At the r2SCAN level, CrMoP2 (space group P-6m2, #187) (6% unlike-species pairs, P-6m2 ordering) shows a mean atomic volume of 13 Å³ per atom.